Compound & Symmetry & Case & Method & Remark & Result \\
\hline
Ta5Ti3C8 & R3m & - & r2SCAN+SOC & - & electronic density of states near the Fermi level (within about 0.4 eV) 0.278 states/eV per atom \\
Rb2TlInI4 & P2/m, #10 & Se-on-I substitution (Se_I) (next to 2 In, 3 Rb and 1 Tl), substituted fraction x = 1/16 & HSE06 & - & lattice constant a 8.830 Å; lattice constant b 5.134 Å; cell parameter along the c axis 8.830 Å; average nearest-neighbor distance at the 6-coordinate dopant site 3.400 Å; relative change in volume per atom -1.805 % \\
Pd5SnSi & P4/mmm & Al substituting for Si, 1 in 4 & HSE06 & - & electronic density of states near the Fermi level (within about 0.4 eV) 0.175 states/eV per atom \\
chalcopyrite copper gallium telluride & - & Sn-on-Te substitution (Sn_Te), substituted fraction x = 1/16 & LDA & doubtful: it includes the strain energy of another functional's geometry & substitution energy 1.35 eV \\
CaLaCo4Ge4 & P4/mmm, #123 & (101) surface plane, 14.8-Å-thick slab & LDA & - & workfunction 4.40 eV \\
HfZr3Nb & P-1, #2 & - & SevenNet-l3i5 (machine-learned potential) & without LO-TO splitting & ω_max(Γ) 168 cm⁻¹ \\
GaAl2AsSb2 & I-4m2, #119 & - & HISS & - & calculated bandgap 1.36 eV \\
Pb2SnS3 & Immm & (100) surface, 8.3 Å film & TASK & - & E_vac − E_CBM 2.46 eV \\